wurtzite BeTe, under biaxial strain of +1.5% in the (11-20) plane by r2SCAN => lattice constant a 4.028 Å, lattice constant c 6.689 Å, density 4.880 g/cm³, mean distance to the nearest neighbour 2.459 Å, shortest distance from Te to its first shell of neighbours 2.459 Å, longest distance from Te to its first shell of neighbours 2.493 Å [observed: unstrained BeTe (zincblende, F-43m): density 5.09 g/cm³ (calculated (X-ray) density)]
CaCuO2 (P4/mmm), +0.8% biaxial strain in the (110) plane by PBEsol => density of states within about 0.2 eV of the Fermi level 0.176 states/eV per atom, mean Fermi velocity 6.706 10⁵ m/s, Drude plasma energy (mean over directions) 4.329 eV, resistivity times mean free path, ρλ (mean over directions) 18.44 10⁻¹⁶ Ω m², energy relative to the unstrained cell 1.236 meV/atom, mean in-plane stress, positive in tension 2.134 GPa
FeCa2O3 (Immm, orthorhombic) by PBEsol+DMFT (remark: not the ground state) => largest lasting moment of a d shell in the paramagnet 3.877 μB, largest instantaneous moment of a d shell 3.894 μB
NbTa3 (Fm-3m, cubic) by AM05+SOC => density of states within about 0.2 eV of the Fermi level 1.394 states/eV per atom, mean Fermi velocity 5.450 10⁵ m/s